Simulation summary

| Compound | Symmetry | Case | Method | Remark | Result |
|---|---|---|---|---|---|
| W2NbAl5 | I4/mmm, tetragonal | - | PET-OMAD-S (machine-learned potential) | - | K0 152 GPa |
| CoPd2 | Immm, orthorhombic | ++−− spin pattern | DFT-LDA | - | DOS near EF (about ±0.4 eV) 1.284 states/eV per atom; largest single-site spin moment (m_max) 2.024 μB |
| C12H10Cl2HgN2O4 | P-1, triclinic | under 0.5 GPa | DFT-LDA | - | theoretical electronic band gap 1.84 eV |
| MgLa2 | I4/mmm | at 6 GPa | HSE06 hybrid DFT | - | DOS near EF (about ±0.2 eV) 0.742 states/eV per atom; average Fermi velocity 5.677 10⁵ m/s |
| Ta4FeIr3 | I4/mmm, tetragonal | - | HSE06 hybrid DFT | - | formation enthalpy -0.37 eV/atom |
| RbCoO2 | P6_3/mmc, hexagonal | - | r2SCAN meta-GGA | - | hole effective mass (harmonic mean over directions) 4.301 m_e; arithmetic mean of the Voigt and Reuss shear moduli 85.15 GPa; modulus of elasticity (Hill average) 212.6 GPa; elastic constant C11 297.4 GPa; elastic constant C12 85.40 GPa |
| C20H10N2 | P-1 | at 4 GPa | GW (G0W0 from HSE06) | - | theoretical electronic band gap 2.06 eV |
| SrAu2ZnSn | F222 | F222 order | PET-OMat-S (machine-learned potential) | - | S-wave velocity of the polycrystalline material 1.131 km s⁻¹; θD from the mean sound velocity 132.3 K |
| Ag3NO4 | P-43m | - | optPBE-vdW | - | theoretical electronic band gap 0.00 eV |
| HfMn2AsP | P4/nmm, tetragonal | - | MACE-MPA-0 (machine-learned potential) | - | volume per atom 14.2 Å3/atom |
| Cu4GeSb3 | Pm-3m, cubic | - | PET-OMAD-S (machine-learned potential) | without LO-TO splitting | maximum zone-center phonon frequency (no LO-TO splitting) 182 1/cm |
| NbMo2Se4Te2 | P-6m2, hexagonal | - | TM | - | net magnetization 0.08 μ_B/atom |
| YRh4Si6 | I-42m, tetragonal | - | PET-OMat-S (machine-learned potential) | - | arithmetic mean of the Voigt and Reuss shear moduli 36.31 GPa; modulus of elasticity (Hill average) 100.9 GPa; elastic constant C11 243.7 GPa; elastic constant C12 99.69 GPa; elastic constant C13 102.2 GPa; elastic constant C33 273.3 GPa |
| Li5HF4 | R-3m, rhombohedral | +4.5% (0001) biaxial strain, out-of-plane dimension fixed | r2SCAN meta-GGA | - | hole effective mass (harmonic mean over directions) 1.685 m_e; E(ε) − E(0) 14.66 meV per atom; mean biaxial stress (tension positive) 6.980 GPa |
| Hf2Ir2Co2InGa | I-4, tetragonal | - | DFT (PBEsol) | - | volume per atom 15.3 Å3/atom |
| Rh2PbAs | Pmc2_1, orthorhombic | fixed Rh2GeAs cell | r2SCAN meta-GGA | - | DOS near EF (about ±0.2 eV) 0.218 states/eV per atom |